Computed values

Ba3ZrSn2O9 (Cmmm, orthorhombic) (biaxial ε∥ = -0.75%, (001) plane) was studied in rigid-ion Morse (force field), where its total energy per atom referenced to zero strain equals 1.731 meV/atom and its ⟨σ∥⟩ (tension positive) equals -2.631 GPa.
RbKS3 (Cmc21, orthorhombic) (uniaxial [001] strain of +3%) was studied in DFT (PBEsol), where its total energy per atom referenced to zero strain equals 1.049 meV/atom and its longitudinal stress in uniaxial tension (+) or compression (−) equals 0.431 GPa.
Within SevenNet-0 (machine-learned potential), Ga2Al2SnO8 (C2/m) (-1% biaxial strain in the (001) plane) is found to have a total energy per atom referenced to zero strain of 2.029 meV/atom and a ⟨σ∥⟩ (tension positive) of -2.879 GPa.
Within PET-OMat-S (machine-learned potential), indium antimonide (InSb) (biaxial ε∥ = -1.5%, (001) plane) is found to have a total energy per atom referenced to zero strain of 2.499 meV/atom and a ⟨σ∥⟩ (tension positive) of -0.741 GPa.
Within AM05, PbSnSeTe (P4/mmm, tetragonal) (uniaxial [100] strain of +3%) is found to have a total energy per atom referenced to zero strain of 4.341 meV/atom and a longitudinal stress in uniaxial tension (+) or compression (−) of 1.562 GPa.
Within PET-OMat-S (machine-learned potential), PdAu3 (I4/mmm, tetragonal) (uniaxial [001] strain of +0.75%) is found to have a total energy per atom referenced to zero strain of 0.104 meV/atom and a longitudinal stress in uniaxial tension (+) or compression (−) of 0.257 GPa.
lanthanum ferrite (LaFeO3) (Pnma, orthorhombic) (under biaxial strain of +2.25% in the (010) plane, other dimensions fixed) was studied in DFT (PBEsol) (remark: doubtful), where its total energy per atom referenced to zero strain equals 12.65 meV/atom.
Within PET-OMAD-S (machine-learned potential), Ta5NbC6 (C2/m, monoclinic) (uniaxial [100] strain of +1.6%) is found to have a total energy per atom referenced to zero strain of 2.588 meV/atom and a longitudinal stress in uniaxial tension (+) or compression (−) of 4.785 GPa.
Within r2SCAN meta-GGA, Sn5Ge7 (C2) (-1.5% biaxial strain in the (010) plane) is found to have a total energy per atom referenced to zero strain of 3.558 meV/atom and a ⟨σ∥⟩ (tension positive) of -1.405 GPa.
In2GaAlSb4 (Pmm2, orthorhombic) (under uniaxial strain of +2% in the [010] direction, other dimensions fixed) was studied in MACE-MPA-0 (machine-learned potential), where its total energy per atom referenced to zero strain equals 3.123 meV/atom and its longitudinal stress in uniaxial tension (+) or compression (−) equals 1.495 GPa.
Within CHGNet 0.3.0 (machine-learned potential), GaAlSb2 (Pm, monoclinic) (uniaxial [010] strain of +0.8%) is found to have a total energy per atom referenced to zero strain of 0.095 meV/atom and a longitudinal stress in uniaxial tension (+) or compression (−) of 0.098 GPa.
Cu2SnS3 (Cc) (+2.4% biaxial strain in the (001) plane) was studied in r2SCAN meta-GGA, where its total energy per atom referenced to zero strain equals 9.382 meV/atom and its ⟨σ∥⟩ (tension positive) equals 3.185 GPa.
Within SevenNet-0 (machine-learned potential), TaNbP2 (Imm2, orthorhombic) (biaxial ε∥ = -1.2%, (010) plane) is found to have a total energy per atom referenced to zero strain of 3.750 meV/atom and a ⟨σ∥⟩ (tension positive) of -3.166 GPa.
Within PET-MAD-S 1.6 (machine-learned potential), rock-salt SnTe (Fm-3m) (+2.4% uniaxial strain along [110]) is found to have a total energy per atom referenced to zero strain of 2.114 meV/atom and a longitudinal stress in uniaxial tension (+) or compression (−) of 0.872 GPa.
rhombohedral BaTiO3 (R3m) (-3% biaxial strain in the (0001) plane) was studied in WC, where its total energy per atom referenced to zero strain equals 26.30 meV/atom and its ⟨σ∥⟩ (tension positive) equals -11.70 GPa.
Within r2SCAN meta-GGA, Ti4Ta3VC8 (C2/m, monoclinic) (uniaxial [001] strain of +1.2%) is found to have a total energy per atom referenced to zero strain of 2.259 meV/atom and a longitudinal stress in uniaxial tension (+) or compression (−) of 5.887 GPa.
Within DFT (PBE), t-platinum dibismuthide (under biaxial strain of +2.4% in the (0001) plane, other dimensions fixed) (remark: doubtful) is found to have a total energy per atom referenced to zero strain of 11.33 meV/atom.
Within PBE+D3(BJ), cesium tin(IV) iodide (Cs2SnI6) (Fm-3m, cubic) (uniaxial [001] strain of -2%) is found to have a total energy per atom referenced to zero strain of 0.395 meV/atom and a longitudinal stress in uniaxial tension (+) or compression (−) of -0.153 GPa.
Within PBE+D4, InGaN2 (P-4m2, tetragonal) (biaxial ε∥ = -0.5%, (001) plane) is found to have a total energy per atom referenced to zero strain of 0.443 meV/atom and a ⟨σ∥⟩ (tension positive) of -0.933 GPa.
WMoAgAl5 (P4/mmm, tetragonal) (biaxial ε∥ = +2.4%, (100) plane) was studied in PET-MAD-S 1.6 (machine-learned potential), where its total energy per atom referenced to zero strain equals 10.47 meV/atom and its ⟨σ∥⟩ (tension positive) equals 4.277 GPa.
WC-type molybdenum phosphide (under biaxial strain of +2% in the (10-10) plane, other dimensions fixed) was studied in SevenNet-l3i5 (machine-learned potential), where its total energy per atom referenced to zero strain equals 18.34 meV/atom and its ⟨σ∥⟩ (tension positive) equals 9.567 GPa.
Within PET-MAD-S 1.6+D3(BJ) (machine-learned potential), W4S7Se (P3m1, trigonal) (under biaxial strain of +1% in the (0001) plane, other dimensions fixed) is found to have a total energy per atom referenced to zero strain of 3.595 meV/atom and a ⟨σ∥⟩ (tension positive) of 3.124 GPa.
Ga5Al3N8 (Cm) (+2% uniaxial strain along [001]) was studied in PET-OMat-S (machine-learned potential), where its total energy per atom referenced to zero strain equals 3.713 meV/atom and its longitudinal stress in uniaxial tension (+) or compression (−) equals 5.249 GPa.
sodium iron arsenide (NaFeAs) (P4/nmm, tetragonal) (biaxial ε∥ = +1.2%, (001) plane) was studied in MACE-MPA-0 (machine-learned potential), where its total energy per atom referenced to zero strain equals 1.579 meV/atom and its ⟨σ∥⟩ (tension positive) equals 1.228 GPa.